First-principles data

compound	space group	system	theory	result
monoclinic Sr$_{2}$ZnNAs	P2$_{1}$/m, #11	(100) slab, 19.5 Å slab	r2SCAN	surface energy 0.64 J/m²
MnIr2Al4	-	(0001) film, about 13 Å thick (on the ordered crystal's own axes), with Ga for the outermost Al	r2SCAN	work function 4.45 eV
tetragonal Ti$_{2}$Ge (titanium germanide)	I4/mcm, #140	-	PBEsol	volume 15.8 Å³ per atom
trigonal Mg$_{3}$Cd$_{3}$STe$_{5}$	P3m1, #156	neutral point defect V$_{Cd}$ (next to 3 S and 1 Te), periodic cell with 48 atoms	r2SCAN	mean outward shift of the defect site's first shell of neighbours 0.127 Å; largest shift of a host atom 0.137 Å